[r2SCAN] GeSbTe(11-20) slab (P3m1, #156): surface energy = 0.47 J/m^2
[r2SCAN] Al2BeSiAs4(103) slab (I-42m, #121): surface energy = 1.09 J/m^2